Computed values

tetragonal V4Mo3Co (P4/mmm)
functional: DFT (r2SCAN)
DOS near E_F (about ±0.2 eV): 0.764 states/eV per atom
electron spin polarization in an energy window around E_F: 28.20 %
maximum site-projected spin moment: 1.496 μ_B

monoclinic Ga2SeS (P2/m), +1% uniaxial strain along [010], other dimensions held
functional: PBE0
calculated E_g: 2.79 eV